With DD-r²SCAN + one-dimensional multiphonon theory with HSE06 coupling, we obtain for a tantalum interstitial defect (Ta_i) in diamond cubic Si (total spin moment of 3 μB in the +2 charge state and 2 μB in the +1 charge state) (remark: the spin is unsure; other routes probably dominate; such values missed their lab check badly, and real capture can be far faster) a direct multiphonon capture cross-section at 300 K (hole capture at charge +1) of 3.6e-18 cm². Calculations on a fluorine interstitial defect (F_i) in monoclinic HfO2 (spin magnetic moments of 1 and 0 μB in charge states 0 and -1, respectively, metastable in charge state -1) with DD-r²SCAN + one-dimensional multiphonon theory with HSE06 coupling (remark: the host also self-traps holes; from an extrapolated curve; such values missed their lab check badly, and real capture can be far faster) yield a direct multiphonon capture cross-section at 300 K (hole capture at charge -1) of 2.2e-15 cm². With DD-r²SCAN + one-dimensional multiphonon theory with HSE06 coupling, we obtain for phosphorus on the oxygen site (P_O) in indium gallium zinc oxide InGaZnO4 (P2/m) (ordered cations, at the O site with nearest neighbours 2 Ga + 2 Zn (d_avg = 2.03 Å), spin moment 1 μB in the +2 charge state and 0 μB in the +1 charge state) (remark: one charge is never the lowest (negative U); other routes probably dominate; such values missed their lab check badly, and real capture can be far faster) a direct multiphonon capture cross-section at 300 K (electron capture at charge +2) of 1.8e-18 cm². With HSE06 + one-dimensional multiphonon theory, we obtain for a missing aluminum atom (v_Al) in sapphire (Al2O3) (total spin moment of 3 μB in the 0 charge state and 2 μB in the -1 charge state) (remark: the spin is unsure; the carrier changes its orbital on the way; from an extrapolated curve; other routes probably dominate; such values missed their lab check badly, and real capture can be far faster) a direct multiphonon capture cross-section at 300 K (hole capture at charge -1) of 3.8e-16 cm², a direct multiphonon capture cross-section at 150 K (hole capture at charge -1) of 7.4e-16 cm², a direct multiphonon capture cross-section at 450 K (hole capture at charge -1) of 2.7e-16 cm², a direct multiphonon capture coefficient at 300 K (hole capture at charge -1) of 3.1e-09 cm³/s and an activation energy of the capture cross-section near 300 K (hole capture at charge -1) of -0.02 eV.